With r²SCAN, we obtain for (100) cleavage of cubic zirconium carbide (ZrC) [Fm3̄m, no. 225] (cut between atomic planes 2.36 Å apart, with Zr and C outermost on both sides) a surface broken bond density Db of 18.0 per nm² and a longitudinal modulus along the plane normal of 470 GPa.
With r²SCAN, we obtain for (100) cleavage of cubic magnesium aluminate (MgAl₂O₄) [Fd3̄m, no. 227] (spinel structure, a corrugated cut whose sides interlock by 0.22 Å, with O outermost on both sides) (remark: this cut was chosen for its relaxed work, and a flat one may break fewer bonds) a surface broken bond density Db of 30.7 per nm².
With r²SCAN, we obtain for (112̄0) cleavage of hexagonal gallium nitride (GaN) [P6₃mc, no. 186] (wurtzite structure, cut between atomic planes 1.59 Å apart, with Ga and N outermost on both sides) a surface broken bond density Db of 14.0 per nm² and a longitudinal modulus along the plane normal of 358 GPa.
Calculations on cleavage on the (110) plane of InSb [F-43m] (cut between atomic planes 2.32 Å apart, with In and Sb outermost on both sides) with r²SCAN yield a surface broken bond density Db of 6.6 per nm² and a longitudinal modulus along the plane normal of 77 GPa.
Calculations on cleavage on the (001) plane of In [I4/mmm] (body-centred tetragonal structure, cut between atomic planes 2.52 Å apart) with r²SCAN (remark: in r2SCAN the structure is unstable, or nearly so, even before it's strained) yield a surface broken bond density Db of 38.4 per nm² and a longitudinal modulus along the plane normal of 46 GPa.
With r²SCAN, we obtain for (110) cleavage of cubic aluminum (Al) [Fm3̄m, no. 225] (cut between atomic planes 1.41 Å apart) a surface broken bond density Db of 53.3 per nm² and a longitudinal modulus along the plane normal of 154 GPa.
Calculations on (110) cleavage of tetragonal niobium trialuminide (NbAl₃) [I4/mmm, no. 139] (D022 structure, cut between atomic planes 1.35 Å apart, with Al outermost on one side and Nb and Al on the other) with r²SCAN yield a surface broken bond density Db of 51.7 per nm² and a longitudinal modulus along the plane normal of 333 GPa.
Calculations on cleavage on the (010) plane of HfO2 [P21/c] (baddeleyite structure, axes a < b < c, β = 100°, cut between atomic planes 0.08 Å apart, with O outermost on both sides) with r²SCAN yield a surface broken bond density Db of 30.1 per nm² and a longitudinal modulus along the plane normal of 446 GPa.